Calculated properties

- SnNa4 (I4/m, #87): r²SCAN shear modulus 8 GPa, tensile modulus 20 GPa